Computed values

HfCp2Cl2 adsorbed on TiN(111), with a full layer of O in the places of the next N, coverage 1.08 per nm², intact by vdW-DF2 (remark: an idealized termination; a bond of the surface opens) → shortest bond length between an Cl atom of the adsorbate and an Ti atom of the surface 2.44 Å